| formula | case | theory | remark | result |
|---|---|---|---|---|
| Ga on Hf's site near the interface of amorphous HfO2 on amorphous InGaZn4O7 | 6.1 Å into the amorphous HfO2 from interface 1, at a site bonded to 7 O | hybrid DFT (HSE06) | one site in one model; a metastable level; this method missed its lab check; includes rebonding | Franck–Condon (vertical) transition level from charge 0 to -1, above E$_{v}$ of a-InGaZn$_{4}$O$_{7}$ 2.87 eV; ionic relaxation energy in charge state -1 after a vertical transition from charge state 0 1.60 eV; configuration-coordinate difference ΔQ between the 0 and -1 charge states 17.0 amu^½ Å |
| oxygen interstitial close to the amorphous Al$_{2}$O$_{3}$/amorphous InGaZn$_{4}$O$_{7}$ interface | depth of 2.5 Å in amorphous InGaZn$_{4}$O$_{7}$ from interface 2, 3 In neighbor(s) in charge state 0, 3 In neighbor(s) in charge state -2 | hybrid DFT (HSE06) | one site in one model; a metastable level; the glass itself may hold the carrier; includes a wider rearrangement of the stack; not converged with the cell's size; this method missed its lab check; includes rebonding | Franck–Condon (vertical) transition level from charge -1 to -2, above E$_{v}$ of a-InGaZn$_{4}$O$_{7}$ 3.24 eV; ionic relaxation energy in charge state -2 after a vertical transition from charge state -1 1.72 eV; configuration-coordinate difference ΔQ between the -1 and -2 charge states 9.2 amu^½ Å |